{"compound": "BiPt2Sn", "space_group": "No. 59", "method": "PET-OMAD-S (machine-learned potential)", "frequency of the lowest Γ-point optical mode (negative values denote imaginary frequencies) [cm-1]": 46.27}
{"compound": "GePt8", "space_group": "No. 139", "method": "PET-MAD-S 1.6 (machine-learned potential)", "frequency of the lowest Γ-point optical mode (negative values denote imaginary frequencies) [cm-1]": 52.98}
{"compound": "GaIn2P2Sb", "space_group": "No. 44", "method": "PET-OMat-S (machine-learned potential)", "frequency of the lowest Γ-point optical mode (negative values denote imaginary frequencies) [cm-1]": 60.56}
{"compound": "BaGaZn3", "space_group": "No. 107", "method": "PET-MAD-S 1.6 (machine-learned potential)", "frequency of the lowest Γ-point optical mode (negative values denote imaginary frequencies) [cm-1]": 55.81}
{"compound": "O6Pt2Sn", "space_group": "No. 12", "method": "SevenNet-l3i5+D3(BJ) (machine-learned potential)", "frequency of the lowest Γ-point optical mode (negative values denote imaginary frequencies) [cm-1]": 63.70}
{"compound": "Cu2Ni7", "space_group": "No. 189", "method": "MACE-MPA-0 (machine-learned potential)", "frequency of the lowest Γ-point optical mode (negative values denote imaginary frequencies) [cm-1]": 56.08}
{"compound": "C2NbSi", "space_group": "No. 31", "method": "PBEsol", "frequency of the lowest Γ-point optical mode (negative values denote imaginary frequencies) [cm-1]": 124.9}
{"compound": "AlCr4", "space_group": "No. 87", "method": "PBEsol", "frequency of the lowest Γ-point optical mode (negative values denote imaginary frequencies) [cm-1]": 231.1}
{"compound": "Al2CoRu2", "space_group": "No. 139", "method": "LDA", "frequency of the lowest Γ-point optical mode (negative values denote imaginary frequencies) [cm-1]": 154.1}
{"compound": "CrMo4Nb", "space_group": "No. 123", "method": "MACE-MPA-0 (machine-learned potential)", "frequency of the lowest Γ-point optical mode (negative values denote imaginary frequencies) [cm-1]": 91.79}
{"compound": "Al3Cu2Ni2", "space_group": "No. 160", "method": "EAM (force field)", "remark": "doubtful: it relaxed to a cell whose proportions differ from the given one's by over 8%", "frequency of the lowest Γ-point optical mode (negative values denote imaginary frequencies) [cm-1]": 42.28}
{"compound": "Ag3BiCd2O6", "space_group": "No. 12", "method": "PBEsol", "frequency of the lowest Γ-point optical mode (negative values denote imaginary frequencies) [cm-1]": 31.53}